Simulation summary

compound; space group; system; theory; result
AsGa2In3P4; R3m; -; MACE-MPA-0 (machine-learned potential); mean atomic volume 25.0 Å³/atom
CN2Nb6; P-3m1; -2% biaxial strain parallel to (0001); PBEsol; "E_strain 16.17 meV per atom; ⟨σ∥⟩ (tension positive) -9.129 GPa"